Computed values

reaction AlH(N(CH3)3)* → Al(N(CH3)3)* + H* on Al-terminated θ-CuAl2(001) by r2SCAN+rVV10//rev-vdW-DF2 (remark: this method puts whole depositions too far uphill) => reaction energy (each species adsorbed separately) 0.27 eV
isolated neutral P–Os diatomic system, most stable electronic state found, E = 0 for the dissociated atoms by scalar-relativistic CCSD(T) (remark: not checked against measurements; lacks spin-orbit coupling, which matters here) => interaction energy (0.9 Å apart) 196.3 eV, interaction energy (1 Å apart) 121.3 eV, interaction energy (1.1 Å apart) 74.53 eV, interaction energy (1.2 Å apart) 45.74 eV, interaction energy (1.3 Å apart) 27.59 eV, interaction energy (1.4 Å apart) 15.20 eV
graphite(0001), one impact of a neutral 14 eV Ar atom, incident at 60° from the normal, on a line that passes 1.74 Å from C at the top and 1.03 Å from C at the top, slab at 0 K, at the moment of the greatest force on the projectile by RPBE on r2SCAN geometries (remark: not checked against measurements; one trajectory, not a mean) => potential energy (relative to the slab at rest and the projectile far away) 2.81 eV
clean (100)-oriented TiN surface, reaction MoOF4 → MoOF4* (between the inhibitors) at a full inhibitor layer of butanethiol (bound by BuSH → C4H9S* + ½ H2; 5.6 per nm²), less one molecule per cell,, A = 1.78 nm² per cell by rev-vdW-DF2//r2SCAN+rVV10 (remark: not checked against measurements; the adsorbed precursor is ionized, so this holds only at about one per cell; the reference layer relaxed to a lower form; the top may be a constrained point on the way into the layer) => activation barrier (from the adsorbed state) 0.55 eV
CuS2 in Pnnm, no. 58 by r2SCAN (remark: not checked against measurements) => share of the Fermi surface area (open sheets) 88 %, share of the Fermi surface area (closed hole pockets) 12 %
YRuGa3 in Pm-3m, r2SCAN structure by r2SCAN with spin–orbit coupling => ballistic conductance per area (across the (001) plane) 0.357 ×10¹⁵ S/m², ballistic conductance per area (across the (110) plane) 0.331 ×10¹⁵ S/m², ballistic conductance per area (across the (111) plane) 0.331 ×10¹⁵ S/m²
amorphous 2:1:1 indium-gallium-zinc oxide, O atom (bonded to 2 In and 2 Zn; 3.47 Å from the defect) at an O vacancy holding one H (charge +1; as H on metal; the missing O was bonded to 2 Ga and 1 Zn; nearest metals Ga at 1.9 Å, Zn at 1.9 Å, Ga at 2.4 Å, Ga at 2.4 Å and Ga at 3.4 Å) by LAK on r2SCAN geometries (remark: such values missed their lab check; a learned potential made the glass; the sign means little, as η is near 1) => quadrupole coupling C_Q of ¹⁷O -1.16 MHz
substrate-free film of 4 cation layers cut parallel to (0001) from a wurtzite-type GaN crystal (P63mc), 2×2 slab model with a 35 Å² cross section, F⁻/H⁺ added to the positive/negative side, 3 per side by r2SCAN on r2SCAN+rVV10 geometries (remark: not checked against measurements; rough, as the bare film leaves this phase) => energy change from the bare film (per pair of charges put on the faces, taking up HF, negative if favorable) -3.462 eV
the product complex of the gas-phase ligand exchange Pt(acac)2 + BH3 → PtH(acac) + BH2OC(CH3)(CHC(CH3)(O)), singlet; acac: acetylacetonate by PBE0-D3(BJ)//ωB97X-D3(BJ) (remark: not checked against measurements) => enthalpy at 298 K relative to the separated reactants -163.4 kJ/mol
one Rh atom on free-standing monolayer graphene with a single C vacancy at 4% biaxial stretching by HSE06+rVV10 on r2SCAN+rVV10 geometries (remark: the same calculation in r2SCAN+rVV10 missed its lab check) => binding energy (at its deepest site, against the free atom, positive if bound) 8.83 eV, energy relative to the free atom (at the transition state for passing through) -6.71 eV, energy relative to an adatom on the pristine sheet (at its deepest site) -7.15 eV, energy relative to an adatom on the pristine sheet (at the transition state for passing through) -5.03 eV
MoOF adsorbate on Mo(111) by optB88-vdW//rev-vdW-DF2 (remark: the same calculation in rev-vdW-DF2 missed its lab check) => adsorption energy (negative if bound) -6.46 eV, formation energy (against Mo(s), HF(g), H2O(g) and H2(g)) -3.22 eV
H-free amorphous silicon oxycarbide with 9 at.% C (Si42C10O64 model), reaction Si-O + H2 → Si-H + H-O of one molecule with one Si-O bond, mean value for 3 representative bonds by PBE0-D3(BJ) on r2SCAN+rVV10 geometries (remark: barely checked against measurements; the glass is a bond-switching model; probably about 0.2 eV too low, to judge by coupled cluster on molecules; at some sites the attacked bond doesn't fully break) => transition-state energy (relative to the free gas and the empty glass) 2.42 eV, activation barrier (from the molecule's lowest state beside the bond) 2.36 eV